DFT results

- cubic Sr2TiMnO6 (Fm-3m), +3.6% shear, axes [001] and [110]: DFT (LDA) maximum spin magnetic moment on a single atom 2.496 Bohr magnetons, strain energy 5.509 meV per atom, shear stress τ 4.479 GPa
- orthorhombic Li2Mn2Ge2O7 (Ama2): DFT (r2SCAN) maximum spin magnetic moment on a single atom 4.470 Bohr magnetons